DFT results

LiPr2AgO2Se2 (P-4m2); DFT (r2SCAN); electron density of states mass: 0.32 m_e; effective density of conduction states at 300 K: 4.5e+18 per cm³; distance to the next conduction band: 0.48 eV; hole mass: 0.83 m_e; hole density of states mass: 2.1 m_e; effective density of valence states at 300 K: 7.7e+19 per cm³
MgHgTe2 (P-4m2); r2SCAN+rVV10; electron density of states mass: 0.11 m_e; effective density of conduction states at 300 K: 9e+17 per cm³; distance to the next conduction band: 1.96 eV; hole mass: 0.66 m_e; hole density of states mass: 1.3 m_e; effective density of valence states at 300 K: 3.8e+19 per cm³
SrLaAuS₃ (Cmcm); DFT (r2SCAN); electron density of states mass: 0.32 m_e; effective density of conduction states at 300 K: 4.5e+18 per cm³; distance to the next conduction band: 0.31 eV; hole mass: 1.3 m_e; hole density of states mass: 1.5 m_e; effective density of valence states at 300 K: 4.8e+19 per cm³
BaBi₂US₆ (R-3); r2SCAN+rVV10; electron density of states mass: 6.9 m_e; effective density of conduction states at 300 K: 4.6e+20 per cm³; distance to the next conduction band of its spin: 0.27 eV; distance to the conduction bottom of the other spin: 0.61 eV; hole mass: 3.5 m_e; hole density of states mass: 5.3 m_e
Li₄HgAs₂ (R-3m); DFT (r2SCAN); electron density of states mass: 1.6 m_e; effective density of conduction states at 300 K: 5e+19 per cm³; distance to the next conduction band: 1.39 eV; hole mass: 0.67 m_e; hole density of states mass: 1.4 m_e; effective density of valence states at 300 K: 4e+19 per cm³
C₁₂H₂₀AuF₆N₄Sb (P-1); r2SCAN+rVV10; electron density of states mass: 5.1 m_e; effective density of conduction states at 300 K: 2.9e+20 per cm³; distance to the next conduction band: 0.78 eV; hole mass: 4.3 m_e; hole density of states mass: 6.7 m_e; effective density of valence states at 300 K: 4.3e+20 per cm³
P4ON6 (Pnnm); DFT (r2SCAN); electron density of states mass: 1.9 m_e; effective density of conduction states at 300 K: 6.7e+19 per cm³; distance to the next conduction band: 0.00 eV; hole mass: 3.0 m_e; hole density of states mass: 9.3 m_e; effective density of valence states at 300 K: 7.2e+20 per cm³
Ba₂SnO₂Se₂ (I4/mmm); DFT (r2SCAN); electron density of states mass: 0.24 m_e; effective density of conduction states at 300 K: 2.9e+18 per cm³; distance to the next conduction band: 3.21 eV; hole mass: 0.88 m_e; hole density of states mass: 2.0 m_e; effective density of valence states at 300 K: 7.2e+19 per cm³